{"formula": "InGaZnO4 in the amorphous state", "case": "O atom (bonded to 1 In, 1 Ga and 2 Zn; 3.18 Å from the defect) at an O vacancy (charge +2; the missing O was bonded to 2 In and 2 Ga; nearest metals Ga at 2.2 Å, In at 2.3 Å, Ga at 2.3 Å, In at 2.7 Å and Zn at 3.0 Å)", "xc": "LAK on r2SCAN geometries", "remark": "such values missed their lab check; a learned potential made the glass; includes a lasting rearrangement of the glass", "¹⁷O QCC (C_Q) [MHz]": 2.95}